- a single Co adatom on two layers of pseudomorphic Ir on Ru(0001): GGA-PBEsol (remark: the same calculation in r2SCAN+rVV10 missed its lab check on metal adatoms; the added element's arrangement is assumed) atomic adsorption energy with respect to the isolated atom (negative means binding) -4.855 eV
- one adsorbed Ta atom on a (100)-oriented Cu substrate compressed by 1.5% along both in-plane directions: r²SCAN+rVV10 (remark: this method missed its lab check on metal adatoms; functionals disagree on its spin) atomic adsorption energy with respect to the isolated atom (negative means binding) -4.597 eV